DFT results

compound; space group; system; functional; remark; me* [m₀]
CaV₂O₆; C2/m; -0.5% uniaxial strain along [010]; LDA; doubtful; 4.83
InGaAl₅P₇; R3m; +2% biaxial strain in the (0001) plane, other dimensions held; HSE06; -; 0.34
NaAu₃ZrTe₄; P-42m; -2.4% biaxial strain in the (100) plane; PBEsol; -; 0.32
orthorhombic InVO₄; -; +3% biaxial strain in the (001) plane; AM05; doubtful; 1.93
tetragonal urea (CH₄N₂O); -; -; TASK; -; 2.83
Mg4HgS5; R-3m; -; PBEsol; -; 0.37
CH3F; P21/c; -; LDA; -; 1.14
Cs₂LiYI₆; Fm-3m; +1% uniaxial strain along [110]; r2SCAN; doubtful; 1.01
Sc₂Ga₄AlInO₁₂; C2; -2% uniaxial strain along [100]; PBEsol; -; 0.34
SrCdS2O8; R-3; on the lattice of SrMgS2O8; r2SCAN; -; 0.60
CdI2-type SiS₂; P-3m1; -; rev-vdW-DF2; -; 0.37
C₁₄H₆Mn₂O₆; P-1; at 3 GPa; r2SCAN+rVV10; doubtful; 5.35